Simulation summary

PET-OMat-S (machine-learned potential) predicts that Zr3N2 [R3m] has a C44 of 33.05 GPa, a Poisson's ratio (Hill) of 0.343, a speed of sound (longitudinal, polycrystalline) of 5.951 km s⁻¹, a shear sound speed (polycrystalline) of 2.912 km s⁻¹ and an elastic-constant Debye temperature TD of 397.8 K.